First-principles data

Compound, Space group, System, Theory, Remark, Result
amorphous InGaZnO4, -, "O atom (neighbours Ga at 1.84 Å (which has 3 O), Ga at 1.86 Å (4 O), In at 2.18 Å (6 O); 2.9 Å from the defect) at an O vacancy (charge +1; the missing O was bonded to 1 In, 1 Ga and 2 Zn; nearest metals Ga at 1.9 Å, Zn at 2.3 Å, In at 2.4 Å, Zn at 2.4 Å and In at 3.6 Å)", HSE06 on r2SCAN geometries, not checked against measurements; a learned potential made the glass; it may ionize in a larger cell; this form is never the stable one in HSE06, A_iso(¹⁷O) -47.3 MHz; ¹⁷O hyperfine principal value (smallest in magnitude) -36.4 MHz; principal ¹⁷O hyperfine coupling constant of intermediate magnitude -36.6 MHz; ¹⁷O hyperfine coupling A_zz (largest-magnitude principal value) -68.9 MHz
alpha-quartz SiO2, #154, "Au-for-Si substitution, charge +1, spin 1, about C1 symmetry, nucleus: Si with 4 O at 1.60 to 1.67 Å, 3.2 Å from the atom with the most spin, mean of 2 alike", PBEsol on HSE06 geometries, the isotropic part lacks core polarization, isotropic HFCC of ²⁹Si 4.99 MHz; ²⁹Si anisotropic hyperfine parameter b (with A∥ = a + 2b) -0.23 MHz
polar orthorhombic (Pca21) HfO2, -, "(001) film at -1% biaxial strain, lowest unconstrained path found for polarization reversal in 32 formula units", r2SCAN, not checked against measurements, ferroelectric switching barrier 35.7 meV per formula unit
"Ru(0001), with a quarter layer of O in hcp hollows (2×2)", -, "Cl atom (bonded to 3 Ru of the surface) of the adsorbed product of the step TiCl4 → TiCl3* + Cl*, coverage 0.99 per nm²", RPBE ΔSCF on r2SCAN+rVV10 geometries, not checked against measurements; the product may have lower forms, ΔE_B(Cl 2p3/2) relative to Ti-bonded Cl in TiCl4 gas with the surface's pre-adsorption work function added -2.23 eV
"a 6-atom Ir cluster on Si(111), with one CH3 on each top Si atom", -, lowest flat-lying form, r2SCAN+rVV10, may include a change of the surface itself; the flat form isn't level, "shortest Ir-Ir internuclear distance in the cluster 2.30 Å; shortest bond length to surface H 2.39 Å; cluster net charge from Bader analysis -0.01 e; cluster-projected net spin moment, Hirshfeld scheme 0.2 Bohr magnetons; adhesion energy relative to the free cluster frozen in its supported geometry (positive = bound) 1.14 eV"